Calculated properties

Calculations on MnAsO3 (Pnma) with DFT-HSE06 yield a HSE06 band gap reduction on ferromagnetic spin alignment of 0.36 eV and a HSE06 band gap Eg for ferromagnetic ordering of 3.22 eV.